Computed values

bare Pnma-NiSi(010) (shortest cell edge along b), surface Ni atom (bonded to H and 4 Si, and to Ge of the adsorbate; 0.3 Å above the adsorbate-free surface's top heavy atom) beside intact adsorbed GeH4, θ = 0.89 nm⁻² | PBEsol ΔSCF on r²SCAN+rVV10 geometries (remark: its lab check passed, but had no case like this; the thin slab distorts; the surface is metastable, as it has a lower form; partly dissociated, with a bond stretched by over 18%; at best metastable, as a reacted form is lower) | binding energy offset of the nickel 2p3/2 photoemission peak from the substrate's own peak -0.22 eV